When the gas-phase reaction GeMeCl3 → GeMeCl2 + Cl is calculated with ωB97M-V//PBE0-D3(BJ), the bond strength as the dissociation enthalpy at T = 298 K is 391.0 kJ/mol, the Gibbs free energy of reaction at 298 K and 1 bar is 347 kJ/mol, the Gibbs free energy of reaction at 500 K and 1 bar is 316 kJ/mol and the Gibbs free energy of reaction at 700 K and 1 bar is 286 kJ/mol.